DFT results

Q: What does r²SCAN give for an O atom (bonded to 2 In and 2 Zn at 2.03 to 2.21 Å) in a-InGaZnO4 (cooling rate 3 K/ps) (defect-free quenched configuration #5) (remark: such values missed their lab check; a learned potential made the glass)?
A: The oxygen-17 quadrupolar coupling C_Q is 3.20 MHz and the electric field gradient asymmetry parameter is 0.40.